Calculated properties

| compound | symmetry | case | functional | remark | E − E(FM start) [meV per Cr atom] |
|---|---|---|---|---|---|
| RbCrSe2 | #166 | spins up-down-up-down | hybrid DFT (HSE06) | doubtful: the k-mesh, or the interpolation on it, may be too coarse | 64.10 |